First-principles data

r2SCAN-D4//ωB97X-D3(BJ) gives the product complex for the gas-phase protonolysis reaction RhClI₂ + HI → RhI₃ + HCl (singlet) (remark: not checked against measurements; a ground state's spin is unsure) an enthalpy at 298 K with respect to the infinitely separated reactants of -88.0 kJ mol⁻¹.

PW6B95-D3(BJ)//ωB97X-D3(BJ) gives the reactant complex of the gas-phase reaction Ru(C2H5)Cp(CO)2 + Si(OH)3(Si(OH)3) → Ru(Si(OH)3)(C2H5)(CO)2 + Si(OH)3(cyclo[CHCHCHCHCH]) (singlet; second reactant: a molecular model of an oxygen vacancy, which is an Si-Si bond; surface modeled: silica) (remark: not checked against measurements) an enthalpy at 298 K with respect to the infinitely separated reactants of -32.2 kJ mol⁻¹.

ωB97M-V//ωB97X-D3(BJ) gives the reactant complex of the gas-phase abstraction MoH2(EtCp)2 + CH3 → MoH2(cyclo[C(CHCH3)CHCHCHCH])(EtCp) + CH4 (doublet) (remark: not checked against measurements) an enthalpy at 298 K with respect to the infinitely separated reactants of -4.3 kJ mol⁻¹.

ωB97M-V//ωB97X-D3(BJ) gives the product complex of the gas-phase abstraction Mo((CH3)3CN)2Cl2 + H → Mo((CH3)3CN)2Cl + HCl (doublet) (remark: not checked against measurements) an enthalpy at 298 K with respect to the infinitely separated reactants of -64.9 kJ mol⁻¹.

r2SCAN-D4//ωB97X-D3(BJ) predicts that the reactant complex of the gas-phase ligand exchange ReF6 + Al(CH3)2Cl → ReClF5 + Al(CH3)2F (doublet) (remark: not checked against measurements; strong spin-orbit coupling is left out) has an enthalpy at 298 K with respect to the infinitely separated reactants of -37.6 kJ mol⁻¹.

PBE0-D3(BJ)//ωB97X-D3(BJ) gives an intermediate of the gas-phase ligand exchange MoOF4 + Al(N(CH3)2)3 → MoO(N(CH3)2)F3 + Al(N(CH3)2)2F (singlet, with both the old and the new bonds) (remark: not checked against measurements) an enthalpy at 298 K with respect to the infinitely separated reactants of -169.5 kJ mol⁻¹.

ωB97M-V//ωB97X-D3(BJ) gives the product-side complex along the gas-phase abstraction path from RuOF₄ + GeH₃ to RuOF₃ + GeH₃F (doublet) (remark: not checked against measurements) an enthalpy at 298 K with respect to the infinitely separated reactants of -332.9 kJ mol⁻¹.

PW6B95-D3(BJ)//ωB97X-D3(BJ) predicts that the reactant complex of the gas-phase protolysis WBr3F2 + HF → WBr2F3 + HBr (doublet) (remark: not checked against measurements; strong spin-orbit coupling is left out) has an enthalpy at 298 K with respect to the infinitely separated reactants of -42.9 kJ mol⁻¹.

PW6B95-D3(BJ)//ωB97X-D3(BJ) predicts that the product complex of the gas-phase ligand exchange MoF₅ + Al(N(CH₃)₂)3 → Mo(N(CH₃)₂)F₄ + Al(N(CH₃)₂)2F (doublet) (remark: not checked against measurements) has an enthalpy at 298 K with respect to the infinitely separated reactants of -334.6 kJ mol⁻¹.

PW6B95-D3(BJ)//ωB97X-D3(BJ) gives a reaction intermediate of Ta(CH₃O)₅ + SiH₂Cl₂ → Ta(CH₃O)₄Cl + SiH₂ClOCH₃ (ligand exchange, gas phase) (singlet, with both the old and the new bonds) (remark: not checked against measurements) an enthalpy at 298 K with respect to the infinitely separated reactants of -44.9 kJ mol⁻¹.

PBE0-D3(BJ)//ωB97X-D3(BJ) gives the product complex of the gas-phase protolysis NiCp(NO) + CH3OH → Ni(CH3O)(NO) + CpH (singlet) (remark: not checked against measurements; spin-contaminated) an enthalpy at 298 K with respect to the infinitely separated reactants of 83.3 kJ mol⁻¹.

PBE0-D3(BJ)//ωB97X-D3(BJ) predicts that the product complex of the gas-phase protolysis Ti(N(CH3)2)4 + HI → Ti(N(CH3)2)3I + HN(CH3)2 (singlet) (remark: not checked against measurements) has an enthalpy at 298 K with respect to the infinitely separated reactants of -136.3 kJ mol⁻¹.